Calculated properties

| compound | space group | method | calculated band gap [eV] | experimental value |
|---|---|---|---|---|
| pyrochlore lanthanum dititanate | - | r²SCAN | 3.27 | La2Ti2O7 (P21): optical gap 4.0 eV |
| EuSrGeSe4 | Ama2, orthorhombic | HSE06 | 1.89 | - |
| ScAgBaSe3 | Pnma, orthorhombic | HSE06 | 1.57 | - |
| C15H17N3O2 | P-1 | r2SCAN+rVV10 | 3.89 | - |
| VIn2Cl5 | Imm2, orthorhombic | HSE06 | 2.04 | - |
| LiCoSe2O8 | C2/m, monoclinic | r2SCAN+U | 1.17 | - |
| GaSrRbF6 | P312, trigonal | HSE06 | 8.10 | - |
| FrN2H5 | Pnma, orthorhombic | r²SCAN | 2.69 | - |